Task: estimate the r²SCAN with the gap of HSE06, with independent particles result for Ga1 Nb2 O8 Sc1 (space group Cm).
Answer: k (film, λ = 193 nm) 1.03 and Re(ñ) of the film at 193 nm 2.83

Task: estimate the r²SCAN, with independent particles result for Au2 Pa1 Sn1 (space group I4/mmm).
Answer: k (film, λ = 193 nm) 2.05, Re(ñ) of the film at 193 nm 1.62 and layer thickness d (OD = 3, λ = 193 nm) 53 nm

Q: What does r²SCAN with the gap of HSE06, with independent particles give for Bi1 Br1 O2 Sr1 (space group Pnma)?
A: The k (film, λ = 193 nm) is 1.30 and the Re(ñ) of the film at 193 nm is 2.56.

Q: What does r²SCAN, with independent particles give for As3 Bi4 Te1 (space group Pm)?
A: The k (film, λ = 193 nm) is 1.67, the Re(ñ) of the film at 193 nm is 1.02 and the layer thickness d (OD = 3, λ = 193 nm) is 68 nm.

Task: estimate the r²SCAN, with independent particles result for Au3 Hf1 Sc2 (space group P2<sub>1</sub>/m).
Answer: k (film, λ = 193 nm) 2.04, Re(ñ) of the film at 193 nm 2.23 and layer thickness d (OD = 3, λ = 193 nm) 51 nm

Task: estimate the r²SCAN, with independent particles result for CoRuSi2 (space group R3).
Answer: k (film, λ = 193 nm) 2.37 and Re(ñ) of the film at 193 nm 2.79

Q: What does r²SCAN, with independent particles give for Ca3 Mo1 N3 (space group P6<sub>3</sub>/m)?
A: The k (film, λ = 193 nm) is 1.25 and the Re(ñ) of the film at 193 nm is 1.63.

Task: estimate the r²SCAN+U with the gap of HSE06, with independent particles result for Nb2 O6 V1 (space group P4<sub>2</sub>/mnm).
Answer: k (film, λ = 193 nm) 1.51 and Re(ñ) of the film at 193 nm 2.02